{"formula": "thortveitite-type indium germanate", "xc": "r2SCANh", "calculated E_gap [eV]": 3.72, "expt.": "band gap 4.43 eV"}
{"formula": "Sc6Co2H", "sg": "P21/c, No. 14", "xc": "r²SCAN", "calculated E_gap [eV]": 0.00}
{"formula": "InGaAl2O6", "sg": "C2/c, No. 15", "xc": "HSE06", "calculated E_gap [eV]": 3.54}
{"formula": "monoclinic Li2SnO3", "sg": "C2/c", "xc": "HSE06", "calculated E_gap [eV]": 5.19}
{"formula": "In2BP3O12", "sg": "P63/m, No. 176", "xc": "r2SCANh", "calculated E_gap [eV]": 5.89}
{"formula": "sodium tellurate dihydrate (Na2H4TeO6)", "sg": "C2/c, No. 15", "xc": "HSE06", "calculated E_gap [eV]": 4.92}
{"formula": "rubidium tetrachlorozincate (Rb2ZnCl4)", "sg": "Pnma, No. 62", "xc": "HSE06", "calculated E_gap [eV]": 5.94}
{"formula": "Sn4GeTe4Se", "sg": "R3m, No. 160", "xc": "HSE06", "calculated E_gap [eV]": 0.44}